Cd(0001)/YF3(001) | r2SCAN+rVV10 with HSE06 band edges | Schottky barrier height for electrons: 4.08 eV
CuAlTe2(001) deposited on PbZrO3(001) | r2SCAN+rVV10 | work of interfacial separation: 0.35 J/m² | shortest film–substrate distance: 2.83 Å | interfacial dipole: 0.13 eV
monoclinic Ga2O3(100) on top of MgO(100) | DFT-HSE06 (remark: this method missed its lab check) | valence-band offset (film minus the substrate): -0.67 eV | conduction-band offset (film minus the substrate): -3.17 eV
HfO2–crystalline AgRh interface | DFT-r2SCAN (remark: a learned potential made the glass) | work function Φ of the detached electrode: 4.854 eV | work per unit area to separate the interface without relaxation: 1.073 J/m²